Simulation summary

formula & system & functional & electron work function [eV] \\
\hline
intermetallic YCuPb & slab cut parallel to the (10-10) plane, around 8 angstroms thick, outermost copper swapped out for nickel & DFT-PBEsol & 4.48 \\